We ran Stillinger-Weber (force field) on Cd4S3Te (space group Cm) (remark: without LO-TO splitting) and found that its highest phonon wavenumber at q = 0 (without LO–TO splitting) is 367 cm-1.